DFT results

bare RuAl(110), surface Al atom (bonded to 6 Ru and 4 Al, and to Cl of the adsorbate; level with the adsorbate-free surface's top heavy atom) beside adsorbed atomic Cl, coverage 1.00 per nm² | r2SCAN+rVV10 | shortest bond length Al-Ru: 2.54 Å | longest bond length Al-Ru: 2.68 Å | shortest bond length Al-Al: 2.90 Å | longest bond length Al-Al: 3.01 Å | bond length Al-Cl (to the adsorbate): 2.42 Å